Computed values

Q: What does HSE06 give for K3SbO4 in P-43n, cubic?
A: The lattice constant a is 6.945 Å, the density is 3.005 g/cm³, the mean distance to the nearest neighbour is 2.192 Å, the shortest distance from K to its first shell of neighbours is 2.698 Å and the longest distance from K to its first shell of neighbours is 2.698 Å.

Q: What does PBEsol give for NiS2O7 in P-1, triclinic?
A: The magnetic moment is 0.20 μB/atom.